DFT results

FeB2O4 in P-1; r²SCAN+U; separation of the two highest valence bands in the VBM spin channel 0.19 eV
rhombohedral Li₃Sc₃GeS₈ in R3̄m, no. 166; r²SCAN shifted to the HSE06 gap; ordinary-ray index of refraction at a wavelength of 589 nm 2.85; RI at 589 nm (along c) 2.50
tetragonal Y₄ScZn in P4/mmm, no. 123; r2SCAN; highest spin moment in any atom-centred sphere 0.71 Bohr magnetons
orthorhombic ordered Rb₀.₄Li₀.₆F in Ibam, no. 72; r2SCAN; effective mass of holes in the c direction 1.3 m₀; b-axis hole mass mh,b 20 m₀; a-axis hole effective mass 49 m₀
Ba2Ag5Zn5 in Amm2; r2SCAN; mean atomic volume 21.5 Å^3/atom
cubic LaRh₄In in F4̄3m, no. 216; r2SCAN; calculated electronic band gap 0.00 eV
monoclinic KLiCeO₃ in P2₁/m, no. 11; r2SCAN; mean atoms-in-molecules (AIM) basin volume for K 20.5 Å3; mean atoms-in-molecules (AIM) basin volume for Li 2.9 Å3; mean atoms-in-molecules (AIM) basin volume for Ce 16.8 Å3; mean atoms-in-molecules (AIM) basin volume for O 18.0 Å3
Li2PuGeSe4 in P2/m; r2SCAN; formation energy per atom -1.17 eV atom⁻¹
La2RuIn in Cmcm; r2SCAN; formation energy per atom -0.43 eV atom⁻¹
tetragonal NbNi₉Ga₂ in P4/mmm, no. 123; r2SCAN; bare plasma frequency ωpl 2.45 eV; Fermi velocity vF (rms) 2.27 ×10⁵ m/s; electrical resistivity times electron MFP 24.5 ×10⁻¹⁶ Ω m²; smallest intraband plasma frequency 2.16 eV; ħω_p (max) 2.58 eV; resistivity–mean free path product along the best axis 21.6 ×10⁻¹⁶ Ω m²
tetragonal Rb₂WBr₂Cl₄ in I4/mmm, no. 139; r²SCAN+U+rVV10; separation of the two highest valence bands in the VBM spin channel 0.00 eV
tetragonal Ca₂AlO₃F in P4/nmm, no. 129; r²SCAN shifted to the HSE06 gap; refractive index in the long-wavelength limit 1.72; ε∞ 2.96; n at 589 nm 1.74; long-wavelength refractive-index anisotropy 0.027; Δn at 589 nm 0.027; Abbe coefficient 58
orthorhombic CsMgPuTe₃ in Cmcm, no. 63; r²SCAN+rVV10; VBM offset between the two spin channels 0.72 eV; opposite-spin conduction band edge above the CBM 1.49 eV
cubic UIr₂ in Fd3̄m, no. 227; r2SCAN; bulk modulus 213 GPa
PdSi64 in R-3m; r2SCAN; 4d-projected electron count per Pd site in the occupied bands 9.4; Pd 4d-band center vs. VBM (occupied states) -3.99 eV; 3p-projected electron count per Si site in the occupied bands 2.8; Si 3p-band center vs. VBM (occupied states) -3.83 eV
LaAu4Si2 in Cmmm; r2SCAN; worst-axis resistivity scaling figure of merit ρ0 × λ 15.3 ×10⁻¹⁶ Ω m²